Computed values

Q: What does WC give for the Al(B) defect in Pd2B (Pnnm) (1 in 8) (remark: doubtful: it includes the strain energy of another functional's geometry)?
A: The energy of substitution is 0.02 eV.